Simulation summary

amorphous In-Ga oxide (In:Ga = 2:1), O atom (bonded to 4 In; 3.53 Å from the defect) at an O vacancy holding one H (charge +1; as H on metal; the missing O was bonded to 2 In and 1 Ga; nearest metals Ga at 1.9 Å, In at 2.1 Å, In at 2.7 Å, In at 3.3 Å and In at 3.5 Å)
functional: DFT-r2SCAN
remark: such values missed their lab check; a learned potential made the glass
electric quadrupole coupling constant C_Q of the O-17 nucleus: -1.81 MHz
electric field gradient asymmetry parameter: 0.77

In-Ga-Zn oxide (amorphous, 2:1:3 metal atomic ratio), O atom (bonded to 2 Ga and 1 Zn; 3.15 Å from the defect) at an O vacancy holding one H (charge -1; as H on metal; the missing O was bonded to 3 In; nearest metals In at 2.1 Å, In at 2.6 Å, In at 2.6 Å, Ga at 2.6 Å and Ga at 3.1 Å)
functional: LAK on r²SCAN geometries
remark: such values missed their lab check; a learned potential made the glass; the structure isn't a minimum in HSE06; it may ionize in a larger cell; metals trap two of the electrons, and in HSE06 such forms are almost never as stable as charge +1
electric quadrupole coupling constant C_Q of the O-17 nucleus: 4.38 MHz

In2O3 with an amorphous structure, O atom (bonded to 3 In; 2.73 Å from the defect) at interstitial H (charge -1; as a hydroxyl; nearest metals In at 2.4 Å, In at 2.5 Å, In at 2.7 Å, In at 2.9 Å and In at 2.9 Å)
functional: LAK on r²SCAN geometries
remark: such values missed their lab check; a learned potential made the glass; it may ionize in a larger cell; metals trap two of the electrons, and in HSE06 such forms are almost never as stable as charge +1; includes a lasting rearrangement of the glass
electric quadrupole coupling constant C_Q of the O-17 nucleus: 3.95 MHz

gallium zinc oxide (amorphous, 5 Ga per 1 Zn), O atom (bonded to 3 Ga; 3.79 Å from the defect) at interstitial H (charge +1; as a hydroxyl; nearest metals Ga at 2.4 Å, Ga at 2.4 Å, Ga at 2.6 Å, Zn at 2.7 Å and Zn at 3.1 Å)
functional: DFT-r2SCAN
remark: such values missed their lab check; a learned potential made the glass
electric quadrupole coupling constant C_Q of the O-17 nucleus: 4.26 MHz
electric field gradient asymmetry parameter: 0.88

gallium zinc oxide (amorphous, 1 Ga per 1 Zn), O atom (bonded to 2 Ga and 1 Zn; 3.15 Å from the defect) at an O vacancy (charge +2; the missing O was bonded to 2 Ga and 1 Zn; nearest metals Zn at 1.6 Å, Ga at 2.2 Å, Ga at 2.6 Å, Zn at 3.2 Å and Ga at 3.3 Å)
functional: LAK on r²SCAN geometries
remark: such values missed their lab check; a learned potential made the glass; includes a lasting rearrangement of the glass
electric quadrupole coupling constant C_Q of the O-17 nucleus: 4.35 MHz

In-Ga-Zn oxide (amorphous, 3:2:1 metal atomic ratio), O atom (bonded to 1 In and 2 Ga; 2.58 Å from the defect) at an O vacancy (charge +2; the missing O was bonded to 3 In and 1 Ga; nearest metals In at 2.3 Å, In at 2.4 Å, Ga at 2.4 Å, In at 2.5 Å and Ga at 3.7 Å)
functional: DFT-r2SCAN
remark: such values missed their lab check; a learned potential made the glass
electric quadrupole coupling constant C_Q of the O-17 nucleus: 4.67 MHz
electric field gradient asymmetry parameter: 0.82

indium gallium oxide (amorphous, 3 In per 1 Ga), O atom (bonded to 2 In and 1 Ga; 2.44 Å from the defect) (the lower in coupling of 2 such) at interstitial H (charge -1; as H on metal; nearest metals In at 2.0 Å, In at 2.1 Å, In at 2.1 Å, In at 2.4 Å and In at 4.0 Å)
functional: HSE06 on r²SCAN geometries
remark: such values missed their lab check; a learned potential made the glass; usually not the lowest form at this charge
electric quadrupole coupling constant C_Q of the O-17 nucleus: 5.05 MHz

gallium zinc oxide (amorphous, 1 Ga per 5 Zn), O atom (bonded to 4 Zn; 3.88 Å from the defect) at interstitial H (charge -1; as a hydroxyl; nearest metals Zn at 2.4 Å, Ga at 2.4 Å, Zn at 2.5 Å, Zn at 2.7 Å and Zn at 2.7 Å)
functional: LAK on r²SCAN geometries
remark: such values missed their lab check; a learned potential made the glass; metals trap two of the electrons, and in HSE06 such forms are almost never as stable as charge +1; includes a lasting rearrangement of the glass
electric quadrupole coupling constant C_Q of the O-17 nucleus: 1.56 MHz

indium gallium oxide (amorphous, 1 In per 5 Ga), O atom (bonded to 3 Ga; 2.88 Å from the defect) (the lower in coupling of 2 such) at an O vacancy holding two H (charge 0; as two H on metals; the missing O was bonded to 3 Ga; nearest metals Ga at 1.9 Å, Ga at 1.9 Å, Ga at 2.1 Å, Ga at 3.1 Å and Ga at 3.6 Å)
functional: LAK on r²SCAN geometries
remark: such values missed their lab check; a learned potential made the glass
electric quadrupole coupling constant C_Q of the O-17 nucleus: 4.83 MHz

In-Ga-Zn oxide (amorphous, 5:1:6 metal atomic ratio), O atom (bonded to 1 In, 1 Ga and 2 Zn; 2.87 Å from the defect) at interstitial H (charge -1; as H on metal; nearest metals In at 1.9 Å, In at 2.1 Å, Zn at 2.7 Å, Zn at 2.9 Å and In at 3.1 Å)
functional: LAK on r²SCAN geometries
remark: such values missed their lab check; a learned potential made the glass; usually not the lowest form at this charge
electric quadrupole coupling constant C_Q of the O-17 nucleus: -2.01 MHz

indium zinc oxide (amorphous, 5 In per 1 Zn), O atom (bonded to 4 In; 3.60 Å from the defect) at an O vacancy (charge 0; the missing O was bonded to 2 In and 1 Zn; nearest metals In at 1.2 Å, In at 2.1 Å, Zn at 2.2 Å, Zn at 3.1 Å and In at 3.4 Å)
functional: DFT-r2SCAN
remark: such values missed their lab check; a learned potential made the glass
electric quadrupole coupling constant C_Q of the O-17 nucleus: 3.38 MHz
electric field gradient asymmetry parameter: 0.36

gallium zinc oxide (amorphous, 1 Ga per 2 Zn), O atom (bonded to 1 Ga and 2 Zn; 2.90 Å from the defect) at an O vacancy (charge 0; the missing O was bonded to 1 Ga and 2 Zn; nearest metals Zn at 1.3 Å, Ga at 1.6 Å, Zn at 1.7 Å, Zn at 3.4 Å and Ga at 3.5 Å)
functional: LAK on r²SCAN geometries
remark: such values missed their lab check; a learned potential made the glass
electric quadrupole coupling constant C_Q of the O-17 nucleus: -3.18 MHz

amorphous InGaZnO4 quenched at 270 K/ps, O atom (bonded to 2 In, 1 Ga and 1 Zn; to 1 In, 1 Ga and 2 Zn without the defect; 2.00 Å from the defect) at an O vacancy with one H 4.0 Å away (charge +1; as H on metal; the missing O was bonded to 1 In and 2 Zn; the metals nearest to the vacant site are Zn at 1.8 Å, In at 2.2 Å, Zn at 2.3 Å, In at 2.8 Å and Ga at 3.1 Å)
functional: DFT-r2SCAN
remark: such values missed their lab check; a learned potential made the glass; includes a lasting rearrangement of the glass
electric quadrupole coupling constant C_Q of the O-17 nucleus: -2.44 MHz
electric field gradient asymmetry parameter: 0.21

Ga2O3 with an amorphous structure, O atom (bonded to 3 Ga; 3.17 Å from the defect) at an O vacancy (charge 0; the missing O was bonded to 3 Ga; nearest metals Ga at 1.6 Å, Ga at 1.8 Å, Ga at 2.1 Å, Ga at 3.1 Å and Ga at 3.3 Å)
functional: LAK on r²SCAN geometries
remark: such values missed their lab check; a learned potential made the glass; the sign means little, as η is near 1
electric quadrupole coupling constant C_Q of the O-17 nucleus: -4.50 MHz

indium zinc oxide (amorphous, 2 In per 1 Zn), O atom (bonded to 1 In and 2 Zn; 3.65 Å from the defect) at an O vacancy (charge 0; the missing O was bonded to 3 In and 1 Zn; nearest metals Zn at 1.8 Å, In at 1.8 Å, In at 2.5 Å, In at 2.7 Å and Zn at 3.8 Å)
functional: DFT-r2SCAN
remark: such values missed their lab check; a learned potential made the glass
electric quadrupole coupling constant C_Q of the O-17 nucleus: 3.55 MHz
electric field gradient asymmetry parameter: 0.48

gallium zinc oxide (amorphous, 2 Ga per 1 Zn), O atom (bonded to 3 Ga; 2.78 Å from the defect) at interstitial H (charge +1; as a hydroxyl; nearest metals Ga at 2.4 Å, Zn at 2.5 Å, Ga at 2.6 Å, Ga at 3.0 Å and Ga at 3.1 Å)
functional: HSE06 on r²SCAN geometries
remark: such values missed their lab check; a learned potential made the glass
electric quadrupole coupling constant C_Q of the O-17 nucleus: 6.44 MHz

indium gallium oxide (amorphous, 1 In per 2 Ga), O atom (bonded to 1 In and 2 Ga; 3.14 Å from the defect) at interstitial H (charge +1; as a hydroxyl; nearest metals Ga at 2.6 Å, Ga at 2.6 Å, Ga at 2.7 Å, Ga at 3.1 Å and In at 3.3 Å)
functional: HSE06 on r²SCAN geometries
remark: such values missed their lab check; a learned potential made the glass; includes a lasting rearrangement of the glass
electric quadrupole coupling constant C_Q of the O-17 nucleus: 4.83 MHz

indium gallium oxide (amorphous, 1 In per 1 Ga), O atom (bonded to 2 In and 2 Ga; 2.79 Å from the defect) at interstitial H (charge +1; as a hydroxyl; nearest metals Ga at 2.4 Å, Ga at 2.7 Å, In at 2.8 Å, In at 2.8 Å and In at 2.8 Å)
functional: LAK on r²SCAN geometries
remark: such values missed their lab check; a learned potential made the glass
electric quadrupole coupling constant C_Q of the O-17 nucleus: -3.10 MHz

In-Ga-Zn oxide (amorphous, 1:2:1 metal atomic ratio), O atom (bonded to 2 Ga and 1 Zn at 1.83 to 1.93 Å), non-defective cell, melt-quench realization 7
functional: DFT-r2SCAN
remark: such values missed their lab check; a learned potential made the glass
electric quadrupole coupling constant C_Q of the O-17 nucleus: 5.65 MHz
electric field gradient asymmetry parameter: 0.54

indium zinc oxide (amorphous, 1 In per 5 Zn), O atom (bonded to 2 In and 2 Zn; 3.54 Å from the defect) at interstitial H (charge -1; as H on metal; nearest metals Zn at 1.6 Å, Zn at 1.8 Å, Zn at 2.2 Å, Zn at 3.3 Å and Zn at 3.3 Å)
functional: HSE06 on r²SCAN geometries
remark: such values missed their lab check; a learned potential made the glass; usually not the lowest form at this charge; includes a lasting rearrangement of the glass
electric quadrupole coupling constant C_Q of the O-17 nucleus: -2.62 MHz

In-Ga-Zn oxide (amorphous, 5:1:3 metal atomic ratio), O atom (bonded to 1 In, 1 Ga and 2 Zn; to 1 Ga and 2 Zn without the defect; 2.74 Å from the defect) at an O vacancy holding one H (charge -1; as H on metal; the missing O was bonded to 2 In and 2 Zn; nearest metals In at 1.6 Å, In at 2.0 Å, Zn at 2.1 Å, Zn at 3.2 Å and Zn at 3.5 Å)
functional: HSE06 on r²SCAN geometries
remark: such values missed their lab check; a learned potential made the glass; metals trap two of the electrons, and in HSE06 such forms are almost never as stable as charge +1
electric quadrupole coupling constant C_Q of the O-17 nucleus: 3.74 MHz

amorphous In-Ga-Zn oxide (In:Ga:Zn = 3:1:1), O atom (bonded to 2 In and 2 Ga; 3.38 Å from the defect) at an O vacancy with one H 3.6 Å away (charge -1; as H on metal; the missing O was bonded to 3 In; the metals nearest to the vacant site are Ga at 1.7 Å, In at 1.7 Å, In at 2.3 Å, In at 3.1 Å and In at 3.1 Å)
functional: DFT-r2SCAN
remark: such values missed their lab check; a learned potential made the glass; it may ionize in a larger cell; metals trap two of the electrons, and in HSE06 such forms are almost never as stable as charge +1; the sign means little, as η is near 1
electric quadrupole coupling constant C_Q of the O-17 nucleus: -3.13 MHz
electric field gradient asymmetry parameter: 0.99

In-Ga-Zn oxide (amorphous, 1:3:6 metal atomic ratio), O atom (bonded to 1 In and 2 Ga; 2.80 Å from the defect) at interstitial H (charge -1; as a hydroxyl; nearest metals Zn at 2.4 Å, Zn at 2.4 Å, Ga at 2.6 Å, In at 2.7 Å and Ga at 3.0 Å)
functional: DFT-r2SCAN
remark: such values missed their lab check; a learned potential made the glass; metals trap two of the electrons, and in HSE06 such forms are almost never as stable as charge +1; includes a lasting rearrangement of the glass
electric quadrupole coupling constant C_Q of the O-17 nucleus: 5.14 MHz
electric field gradient asymmetry parameter: 0.23

In-Ga-Zn oxide (amorphous, 1:1:4 metal atomic ratio), O atom (bonded to 2 In and 2 Zn; 3.12 Å from the defect) at an O vacancy holding one H (charge +1; as H on metal; the missing O was bonded to 1 In, 1 Ga and 2 Zn; nearest metals Ga at 1.8 Å, Zn at 2.0 Å, In at 2.5 Å, Zn at 2.6 Å and Ga at 3.2 Å)
functional: DFT-r2SCAN
remark: such values missed their lab check; a learned potential made the glass; the sign means little, as η is near 1
electric quadrupole coupling constant C_Q of the O-17 nucleus: -2.45 MHz
electric field gradient asymmetry parameter: 0.92

amorphous In-Ga-Zn oxide (In:Ga:Zn = 4:2:3), O atom (bonded to 2 In, 1 Ga and 1 Zn; 3.85 Å from the defect) at an O vacancy holding one H (charge -1; as H on metal; the missing O was bonded to 2 In and 1 Ga; nearest metals In at 1.8 Å, In at 1.8 Å, Ga at 2.1 Å, In at 3.1 Å and Ga at 3.2 Å)
functional: LAK on r²SCAN geometries
remark: such values missed their lab check; a learned potential made the glass; it may ionize in a larger cell; metals trap two of the electrons, and in HSE06 such forms are almost never as stable as charge +1
electric quadrupole coupling constant C_Q of the O-17 nucleus: 2.30 MHz

In-Ga-Zn oxide (amorphous, 10:1:1 metal atomic ratio), O atom (bonded to 2 In and 1 Ga; 3.73 Å from the defect) at interstitial H (charge +1; as a hydroxyl; nearest metals In at 2.6 Å, In at 2.6 Å, Zn at 2.7 Å, In at 2.8 Å and In at 3.3 Å)
functional: DFT-r2SCAN
remark: such values missed their lab check; a learned potential made the glass
electric quadrupole coupling constant C_Q of the O-17 nucleus: 4.11 MHz
electric field gradient asymmetry parameter: 0.71

In-Ga-Zn oxide (amorphous, 2:3:1 metal atomic ratio), O atom (bonded to 1 In and 2 Ga; to 2 In and 2 Ga without the defect; 3.76 Å from the defect) at an O vacancy (charge +2; the missing O was bonded to 1 In and 2 Ga; nearest metals In at 2.0 Å, Ga at 2.3 Å, Ga at 2.5 Å, Ga at 3.5 Å and Ga at 3.7 Å)
functional: DFT-r2SCAN
remark: such values missed their lab check; a learned potential made the glass; includes a lasting rearrangement of the glass
electric quadrupole coupling constant C_Q of the O-17 nucleus: 4.28 MHz
electric field gradient asymmetry parameter: 0.49

In-Ga-Zn oxide (amorphous, 1:4:1 metal atomic ratio), O atom (bonded to 2 In and 2 Ga; 3.48 Å from the defect) at interstitial H (charge -1; as a hydroxyl; nearest metals Ga at 2.3 Å, Ga at 2.5 Å, Ga at 2.5 Å, Ga at 2.9 Å and In at 3.3 Å)
functional: LAK on r²SCAN geometries
remark: such values missed their lab check; a learned potential made the glass; metals trap two of the electrons, and in HSE06 such forms are almost never as stable as charge +1; includes a lasting rearrangement of the glass
electric quadrupole coupling constant C_Q of the O-17 nucleus: 4.20 MHz